Calculated properties

When Lu2SSe2 (Immm) (-2% uniaxial strain along [001]) is calculated with AM05, the theoretical E_gap is 0.79 eV.
When Ba2MgCdAs4 (I-4m2) is calculated with GGA-PBEsol, the cell volume per atom is 26.1 Å3/atom.
When Hf2Ni3CuGa2 (P3m1) is calculated with PET-OMat-S (machine-learned potential), the lowest ω_opt(Γ) (< 0 if imaginary) is 91.76 1/cm.
We ran MN15-L on body-centered tetragonal In and found that its electronic density of states near the Fermi level (within about 0.2 eV) is 0.445 states/eV per atom and its mean magnitude of the group velocity on the Fermi surface is 15.21 10⁵ m/s.
We ran r²SCAN on CsRbCd2Bi2 (P4mm) and found that its cell volume per atom is 38.1 Å3/atom.
When NaLiSn4Cl10 (I422) (at 6 GPa) is calculated with r²SCAN, the theoretical E_gap is 2.97 eV.
When HgPtF6 (R-3) is calculated with r²SCAN, the median photon energy of the optical transitions is 6.755 eV.
We ran PET-OMat-S (machine-learned potential) on Y2NiPdSi (Imm2) and found that its formation energy from the elements is -0.77 eV/atom.
When Na2BeSnP2 (P3m1) is calculated with N12, the CBM effective mass is 0.44 m_e.
We ran r²SCAN on Ba4Zn6TlGaSn8 (I-42m) and found that its formation energy from the elements is -0.44 eV/atom.
We ran rVV10 on CClN (Pmmn) (at 1.5 GPa) (remark: doubtful) and found that its directionally averaged hole effective mass (harmonic mean) is 2.397 m_e.
We ran HSE on Pd7Cd (Fm-3m) (+2.4% biaxial strain in the (110) plane, other dimensions held) and found that its electronic density of states near the Fermi level (within about 0.2 eV) is 1.139 states/eV per atom, its energy difference ΔE with respect to the unstrained lattice is 17.56 meV/atom and its avg. in-plane stress (+ = tension) is 7.046 GPa.